Calculated properties

Ca6Zn2O [P2_1/c]
functional: DFT (r2SCAN)
remark: the magnetic order is undecided
magnetic moment per atom: 0.01 μB per atom

PrNiIn [P-62m]
functional: DFT (r2SCAN)
remark: 4f moments left out
magnetic moment per atom: 0.00 μB per atom

PtCu3 [Pm-3m]
functional: DFT (r2SCAN)
magnetic moment per atom: 0.00 μB per atom

chalcopyrite CuGaTe2 [I-42d]
functional: hybrid DFT (HSE06)
magnetic moment per atom: 0.00 μB per atom

Sc4RhIn3 [P4/mmm]
functional: revTPSS
remark: the magnetic order is undecided
magnetic moment per atom: 0.00 μB per atom

Sc5Te2 [C2/c]
functional: DFT (r2SCAN)
magnetic moment per atom: 0.00 μB per atom

KErTe2 [R-3m]
functional: DFT (r2SCAN)
remark: 4f moments left out
magnetic moment per atom: 0.00 μB per atom

Hg4MnIn2Te8 [I-4m2]
functional: r²SCAN+rVV10
magnetic moment per atom: 0.00 μB per atom